First-principles data

pristine MgO (100) facet, surface Mg atom (bonded to 4 O, and to F of the adsorbate; 0.1 Å below the adsorbate-free surface's top heavy atom) beside reacted hexafluorobutadiene (split into C4F5 (on Mg and O) and F (on Mg)), coverage 0.71 × 10¹⁴ cm⁻² by HSE06 ΔSCF on r2SCAN+rVV10 geometries (remark: its lab check passed, but had no case like this; its calibration, in a metal, may not carry over; other products may be lower) -> Mg 2p3/2 core-level binding energy (CLBE, from the surface's pre-adsorption vacuum level, aligned to one measured peak) 54.39 eV